Crystal; Space group; System; measured; Theory; Polycrystalline Poisson's ratio ν (Hill average); Longitudinal sound velocity vl (polycrystalline) [km s⁻¹]; Transverse sound velocity vt of the polycrystalline aggregate [km s⁻¹]; Elastic Debye temperature θD [K]
zinc-blende gallium(III) phosphide; F-43m; -; Poisson's ratio 0.31 (single crystal), longitudinal speed of sound 6.3 km/s, transverse speed of sound 3.75 km/s, Debye temperature 446 K (300 K); GGA-PBEsol; 0.242; 6.122; 3.573; 434.1
zinc-blende boron phosphide; F-43m; +1.12% [110]/[001] shear strain; unstrained BP (F-43m): Poisson's ratio 0.19, Debye temperature 985 K; GGA-PBEsol; 0.135; 11.35; 7.372; 1065
rock-salt strontium telluride; Fm-3m; -; -; GGA-PBEsol; 0.246; 3.619; 2.099; 209.7
rock-salt rubidium fluoride; Fm-3m; -; Poisson's ratio 0.303 (rock salt, single crystal, 300 K, Hill average from single-crystal constants, ultrasonic pulse), longitudinal speed of sound 3.416 km/s (rock salt, 295 K, Hill average of single-crystal constants, ultrasonic pulse), transverse speed of sound 1.828 km/s (rock salt, 295 K, Hill average of single-crystal constants, ultrasonic pulse), Debye temperature 222 K (rocksalt, from elastic constants, zero-temperature value from experimental elastic constants); PET-OMAD-S (machine-learned potential); 0.278; 3.513; 1.949; 230.3